Calculated properties

Task: estimate the PBE0-D3(BJ)//ωB97X-D3(BJ) result for the vapor-phase reaction of the amidinate Ir(Me-amd)(CO) with H2O yielding IrH(Me-amd)(OH)(CO) (Me-amd: N,N'-dimethylacetamidinate) (remark: the same calculation in ωB97M-V missed its lab check on transition metals' reaction enthalpies).
Answer: ΔrH(298 K) -120.5 kJ mol⁻¹

Task: estimate the RPBE on r2SCAN geometries result for Be diffusing by the vacancy mechanism in RuSi [Pm-3m, No. 221] (substituting for Si, as a complex with a vacant Si site) (remark: not checked against measurements; may not be converged with the cell's size).
Answer: vacancy–solute binding energy, positive for attraction -0.22 eV

Q: What does r2SCAN+rVV10//rev-vdW-DF2 give for the reaction SiF3N(CH3)2* → SiF2N(CH3)2* + F* on Si/Ti-terminated Ti5Si3(0001) (remark: not checked against measurements; run without spin, with rev-vdW-DF2's change with spin added; the program warned about an electronic state)?
A: The surface reaction energy ΔE, each adsorbate in its own cell is -1.44 eV.

Task: estimate the transition-state theory with Eckart tunneling on ωB97M-V//ωB97X-D3(BJ) result for gas-phase ligand exchange between BCl(CH3)2 and Al(CH3)3 to form B(CH3)3 and Al(CH3)2Cl (remark: not checked against measurements; overstated, as the saddle lies below the reactants).
Answer: common logarithm of the limiting high-pressure reaction probability per collision at 100 °C -3.8, common logarithm of the limiting high-pressure reaction probability per collision at 200 °C -4.2, common logarithm of the limiting high-pressure reaction probability per collision at 300 °C -4.5 and common logarithm of the limiting high-pressure reaction probability per collision at 400 °C -4.6

Q: What does r2SCAN meta-GGA give for decohesion between adjacent (110) planes in SrTiO3 [Pm-3m, No. 221] (cubic perovskite, a cut that splits one atomic plane's atoms between the two sides, O outermost on both sides) (remark: in r2SCAN the structure is unstable, or nearly so, even before it's strained; this cut was chosen for its relaxed work, and a flat one may break fewer bonds; on a k-mesh that may miss the band edges)?
A: The computed band-gap energy at an unrelaxed cleavage opening of 0.15 Å is 2.18 eV, the computed band-gap energy at an unrelaxed cleavage opening of 0.3 Å is 1.96 eV, the computed band-gap energy at an unrelaxed cleavage opening of 0.45 Å is 1.75 eV, the computed band-gap energy at an unrelaxed cleavage opening of 0.55 Å is 1.66 eV, the computed band-gap energy at an unrelaxed cleavage opening of 0.6 Å is 1.63 eV and the computed band-gap energy at an unrelaxed cleavage opening of 0.8 Å is 1.58 eV.

Task: estimate the harmonic transition-state theory on r2SCAN+rVV10//rev-vdW-DF2 result for the reaction AlH3(N(CH3)3)* → AlH3* + N(CH3)3* on Al/Ni-terminated NiAl(110) precovered with 2.4 dmap per nm² (1.64 nm² cell, dmap: 1-dimethylamino-2-propoxide) (remark: the same calculation in rev-vdW-DF2 missed its lab check on clean surfaces' barriers; the layer has a lower arrangement that the search missed; the barrier may be far too high, as the path may not begin at the reactant's lowest pose; any barrier to entering the layer is left out; may be too fast, as any rise to the separated fragments isn't counted).
Answer: log10 of the reactive sticking coefficient at 300 °C, neglecting site blocking by the layer 0.0

Task: estimate the rev-vdW-DF2//r2SCAN+rVV10 result for the etch reaction MgF2(s) + Hacnac(g) → MgF(acnac)(g) + HF(g) (acnac = 4-iminopent-2-en-2-olate) of MgF2(s) [P42/mnm] (remark: only r2SCAN+rVV10 has a lab check's verdict).
Answer: ΔE_overall per atom removed 3.29 eV

Q: What does transition-state theory on rev-vdW-DF2//r2SCAN+rVV10 give for the reaction AsH2C(CH3)3(g) → AsHC(CH3)3* + H* (dissociative adsorption; AsHC(CH3)3 goes to the Ge atom and H to the Sn atom) at the two atoms of one dimer (bare Ge and bare Sn) on 2×1 reconstruction of the clean Ge(001) surface (lateral cell area of 2.56 nm²) (remark: r2SCAN+rVV10 missed its lab check on barriers)?
A: The log₁₀ of the first-order rate constant for reaction from the adsorbed state, in s⁻¹, at 300 °C is 5.4, the log₁₀ of the first-order rate constant for reaction from the adsorbed state, in s⁻¹, at 400 °C is 6.5 and the log₁₀ of the first-order rate constant for reaction from the adsorbed state, in s⁻¹, at 500 °C is 7.3.

Task: estimate the ωB97M-V//ωB97X-D3(BJ) result for gas-phase ligand exchange between SnH3(CH3) and SiH4 to form SnH4 and SiH3CH3 (remark: not checked against measurements).
Answer: ΔrH(298 K) -19.7 kJ mol⁻¹, free enthalpy of reaction ΔrG at 100 °C and 1 bar -18.1 kJ mol⁻¹, free enthalpy of reaction ΔrG at 200 °C and 1 bar -17.7 kJ mol⁻¹, free enthalpy of reaction ΔrG at 300 °C and 1 bar -17.4 kJ mol⁻¹ and free enthalpy of reaction ΔrG at 400 °C and 1 bar -17.1 kJ mol⁻¹

Task: estimate the r2SCAN on r2SCAN+rVV10 geometries result for an O atom (bonded to C and Si) of intact adsorbed (3-aminopropyl)triethoxysilane on pristine molybdenum (110) substrate (θ = 0.65 nm⁻²).
Answer: ground-state QTAIM charge of O -1.40 e

Q: What does r2SCAN ΔSCF on r2SCAN+rVV10 geometries give for an N atom (bonded to 2 C and Sn; one of 2 alike) of intact adsorbed Sn(NMe2)4 on clean (10-10)-oriented GaN surface (θ = 1.01 nm⁻²) (remark: not checked against measurements)?
A: The ΔEB(N 1s) vs. gas-phase Sn[N(CH3)2]4 (N bonded to 2 C and Sn) is -0.36 eV, the initial-state term of the nitrogen 1s core-level shift (CLS), taking nitrogen bonded to 2 C and Sn in an isolated Sn[N(CH₃)₂]₄ molecule as zero is 0.73 eV and the final-state contribution to the N 1s core-level shift vs. N bonded to 2 C and Sn in gas-phase Sn(NMe2)4 is -1.09 eV.

Q: What does HSE06 on r2SCAN geometries give for an O atom (bonded to 1 In and 3 Zn at 1.92 to 2.14 Å) in amorphous indium zinc oxide with an atomic In:Zn ratio of 2:1 (pristine structure from quench run 6) (remark: such values missed their lab check; a learned potential made the glass)?
A: The ¹⁷O quadrupole coupling constant (C_Q) is 4.20 MHz.

Task: estimate the r2SCAN meta-GGA result for an O atom (bonded to 1 Ga and 2 Zn; to 1 Ga and 3 Zn without the defect; 3.60 Å from the defect) at interstitial H (charge -1; as a hydroxyl; nearest metals Zn at 2.2 Å, Zn at 2.4 Å, Zn at 2.5 Å, Zn at 2.6 Å and Zn at 2.7 Å) in amorphous gallium zinc oxide with an atomic Ga:Zn ratio of 1:2 (remark: not checked against measurements; a learned potential made the glass; metals trap two of the electrons, and in HSE06 such forms are almost never as stable as charge +1; includes a lasting rearrangement of the glass; without the cell's charged background, about 0.2 eV higher per unit of positive charge; with the core hole its sign may differ).
Answer: ΔEB(O 1s, initial state) with respect to the pristine-film O average -0.52 eV and initial-state oxygen 1s core-electron binding energy minus that of the same atom without the defect -0.70 eV

Task: estimate the ωB97X-D3(BJ) result for the transition state of the gas-phase protolysis Ti(CH3CH(CH3)O)4 + CH3OH → Ti(CH3CH(CH3)O)3(CH3O) + CH3CH(CH3)OH (reaction path with spin multiplicity 1).
Answer: Ti-O distance (breaking bond) 2.08 Å, order of the breaking titanium-oxygen bond from Mayer analysis 0.56, H-O distance (breaking bond) 1.21 Å, order of the breaking hydrogen-oxygen bond from Mayer analysis 0.45, length of the forming Ti–O bond 2.05 Å and forming-bond Ti-O Mayer BO 0.58

Q: What does r2SCAN with HSE06 band edges give for the Au interstitial in ordered Hf0.5Zr0.5O2 [P21, No. 4] (alloy with an ordered atomic arrangement) (remark: a lower state may be missing; the carriers may be the host's own; a further charge may be stable)?
A: The lowest stable defect charge state is -1 e.

Q: What does G0W0@ωB97X-D3(BJ)//ωB97X-D3(BJ) give for gaseous BH(AsH3) (name: (arsine)hydridoboron) (remark: not checked against measurements; a ground state's spin is unsure; a species has a lower, rearranged form)?
A: The vertical ionization energy from occupied level 1 (counted from the HOMO, degenerate levels as one) is 7.1 eV, the vertical ionization energy from occupied level 2 (counted from the HOMO, degenerate levels as one) is 8.1 eV, the vertical ionization energy from occupied level 3 (counted from the HOMO, degenerate levels as one) is 12.1 eV, the vertical ionization energy from occupied level 4 (counted from the HOMO, degenerate levels as one) is 12.7 eV, the vertical ionization energy from occupied level 5 (counted from the HOMO, degenerate levels as one) is 14.0 eV and the vertical ionization energy from occupied level 6 (counted from the HOMO, degenerate levels as one) is 14.4 eV.

Q: What does HSE06 hybrid DFT give for an O vacancy with added N near the interface of monoclinic HfO2(001) on amorphous SiO2 (d_int = 0.6 Å (in a-SiO2, from interface #1)) (remark: one site in one model; includes a wider rearrangement of the stack; not checked against measurements)?
A: The binding energy (positive if bound) relative to a free N atom (Fermi level at the VBM of monoclinic HfO2) is 2.82 eV.

Q: What does ωB97M-V/SMD//B3LYP-D4 with 12 explicit outer waters and a learned potential's vibrations give for the aqueous conversion of [Hf(C6H4NO2)(OH)5]²⁻ (pentagonal bipyramidal, singlet, ligand bound by 1 carboxyl O and 1 ring N) to [Hf(C6H4NO2)(OH)5]²⁻ (octahedral, singlet, ligand bound by 1 carboxyl O) (ligand, in any protonation state: picolinate) (remark: not checked against measurements; unsure by about 10 kJ/mol)?
A: The standard ΔG at 25 °C is 12.0 kJ mol⁻¹.

Q: What does HSE06 ΔSCF on r2SCAN+rVV10 geometries give for a C atom (bonded to 3 H and Al, and to Hf of the surface) of intact adsorbed AlMe3 on bare m-HfO2(001) surface (θ = 0.95 nm⁻²) (remark: not checked against measurements; the surface is metastable, as it has a lower form; at best metastable, as a reacted form is lower)?
A: The ΔBE(C 1s) vs. C bonded to 3 H and Al in AlMe3(g) is -0.24 eV.

Task: estimate the ωB97M-V/C-PCM//B3LYP-D4 result for the aqueous cleavage of the Si-N bond of Si(NHSiH3)2(NH2)-NHSiH3 (a cluster model of silicon nitride) by water (helped by NH3) (3 further explicit waters, etchant at 1 mol/L, associative path) (remark: this method missed its lab check; the change with temperature is unreliable; ωB97M-V's Si-N barriers are far below those from measured etch rates).
Answer: lg(k/s⁻¹) per bond from Eyring theory at 80 °C and c(etchant) = 1 mol/L -1.3

Q: What does RPBE-D3//r2SCAN+rVV10 give for MeOH adsorbed on bare 4H-SiC(11-20) (coverage 0.93 per nm², reacted: split into CH3O (on Si) and H (on C), 1 O-H bond opened) (remark: the same calculation in r2SCAN+rVV10 missed its lab check; other products may be lower)?
A: The reaction energy for chemisorption from the gas, with reaction at the surface (negative = exothermic) is -3.08 eV.

Task: estimate the rev-vdW-DF2 result for atomic H adsorbed on Si-terminated C54-TiSi2(111) precovered with 10.3 CH3 per nm² (lateral cell area: 1.36 nm²) (remark: the surface itself rearranges; the layer rearranges into a lower form than its reference; the layer has a lower arrangement that the search missed; may include a further rebuilding of the surface).
Answer: total net Bader charge summed over the adsorbate atoms -0.66 e, ΔWF on adsorption 0.01 eV and highest unscaled harmonic adsorbate frequency ω_max 1577 1/cm

Q: What does HSE06 hybrid DFT give for an adatom of F on free-standing monolayer GeSe (puckered) (remark: such values missed their lab check)?
A: The (+/-) transition level above the valence band is 0.70 eV, the (+/-) transition level below the conduction band is 1.20 eV and the vacuum-aligned ε(+1/-1) is -4.41 eV.

Task: estimate the DFT (PBEsol) result for the band of the bend of CH bonded to two C and Hf (the 2nd highest in wavenumber of 6 such; one mode per cell) at the reacting site before the step O-H* + (O)2Hf(C5H5)(NMe2)* → (O)3Hf(C5H5)* + HNMe2 (earlier: HfCp(NMe2)3 binds at O-H and loses NMe2 as HNMe2, then the grafted group loses NMe2 as HNMe2 to another O-H) on amorphous SiO2 with 4.1 OH per nm² (1.5 nm² cell) (remark: not checked against measurements; one small patch, and a learned potential made the glass).
Answer: IR intensity per cell with the field normal to the surface 0.0 km/mol